DFT results

HfPt3B [Pm-3m] (on the lattice of HfRh3B) was studied in MS2, where its density of states N(E) averaged over approximately EF ± 0.2 eV equals 0.715 states/eV per atom. PbGeSi3 [No. 160] was studied in DFT (PBEsol), where its density of states N(E) averaged over approximately EF ± 0.2 eV equals 0.140 states/eV per atom.